Computed values

crystal  symmetry  case  theory  remark  result  expt.
TiCo2Al2  I4mm  +2% uniaxial strain along [100], other dimensions held  PBE  -  mean density of states in a window of roughly ±0.2 eV centred on E$_{F}$ 0.757 states/eV per atom  -
VTiO$_{4}$  I-4m2, tetragonal  +1.2% (001) biaxial strain  PBE  -  mean density of states in a window of roughly ±0.2 eV centred on E$_{F}$ 0.555 states/eV per atom; degree of spin polarisation around E$_{F}$ 94.83 %; maximum spin magnetic moment on a single atom 0.973 μ_B; strain-induced change in total energy 2.582 meV atom⁻¹; mean biaxial stress (tension positive) 3.281 GPa  -
calcium trisulfide  Pmm2, orthorhombic  -  optB86b-vdW  doubtful  mean density of states in a window of roughly ±0.2 eV centred on E$_{F}$ 0.164 states/eV per atom  -
Ni$_{2}$MnMo  P4/mmm, tetragonal  -  r2SCAN  not the ground state  mean density of states in a window of roughly ±0.2 eV centred on E$_{F}$ 0.679 states/eV per atom; degree of spin polarisation around E$_{F}$ -17.37 %; maximum spin magnetic moment on a single atom 3.849 μ_B  -
TaWS$_{2}$Se$_{2}$  P-6m2, hexagonal  -  LDA (VWN)  -  mean density of states in a window of roughly ±0.2 eV centred on E$_{F}$ 0.464 states/eV per atom  -
VWAs$_{2}$Cl$_{2}$  P-6m2, hexagonal  at 2 gigapascals  LDA  -  mean density of states in a window of roughly ±0.2 eV centred on E$_{F}$ 0.608 states/eV per atom  -
In$_{2}$CO  P4/mmm, tetragonal  -  PBEsol  doubtful  mean density of states in a window of roughly ±0.2 eV centred on E$_{F}$ 0.160 states/eV per atom  -
rock-salt TiN  Fm-3m  +0.5% uniaxial strain along [110]  PBEsol  -  mean density of states in a window of roughly ±0.2 eV centred on E$_{F}$ 0.405 states/eV per atom; Fermi-surface average of v$_{F}$ 7.283 10⁵ m/s; strain-induced change in total energy 0.302 meV atom⁻¹; uniaxial normal stress (compression negative) 2.338 GPa  -
dhcp cobalt  P6$_{3}$/mmc, hexagonal  -  r2SCAN  -  mean density of states in a window of roughly ±0.2 eV centred on E$_{F}$ 0.692 states/eV per atom; Fermi-surface average of v$_{F}$ 4.004 10⁵ m/s; degree of spin polarisation around E$_{F}$ -63.32 %; maximum spin magnetic moment on a single atom 1.841 μ_B  Co (phase not stated): ordered moment 1.71 μB (for Co, spin moment, 3d plus 4s, neutron diffraction)
Mn4GaAlB4  Cmmm  -  WC  -  mean density of states in a window of roughly ±0.2 eV centred on E$_{F}$ 0.603 states/eV per atom; degree of spin polarisation around E$_{F}$ 21.55 %; maximum spin magnetic moment on a single atom 0.292 μ_B  -
MoHfN$_{2}$  P-6m2, hexagonal  -  r2SCAN  -  mean density of states in a window of roughly ±0.2 eV centred on E$_{F}$ 0.416 states/eV per atom; Fermi-surface average of v$_{F}$ 4.756 10⁵ m/s  -
ZrWN2  P4/mmm  at 3 GPa  PBEsol  -  mean density of states in a window of roughly ±0.2 eV centred on E$_{F}$ 0.496 states/eV per atom; Fermi-surface average of v$_{F}$ 6.324 10⁵ m/s  -
TiPt$_{6}$Si$_{2}$  P-6, hexagonal  -3% (0001) biaxial strain  PBEsol  -  mean density of states in a window of roughly ±0.2 eV centred on E$_{F}$ 0.221 states/eV per atom; strain-induced change in total energy 15.18 meV atom⁻¹; mean biaxial stress (tension positive) -5.764 GPa  -
cubic perovskite NbSrO$_{3}$  Pm-3m, cubic  -  revTPSS  -  mean density of states in a window of roughly ±0.2 eV centred on E$_{F}$ 0.241 states/eV per atom  -
SnReSeTe3  P3m1  -  r2SCAN+rVV10  -  mean density of states in a window of roughly ±0.2 eV centred on E$_{F}$ 0.614 states/eV per atom  -
Mo$_{2}$WNb  P2/m, monoclinic  +2% (001) biaxial strain  PBE  -  mean density of states in a window of roughly ±0.2 eV centred on E$_{F}$ 0.480 states/eV per atom; Fermi-surface average of v$_{F}$ 6.949 10⁵ m/s; strain-induced change in total energy 15.06 meV atom⁻¹; mean biaxial stress (tension positive) 7.206 GPa  -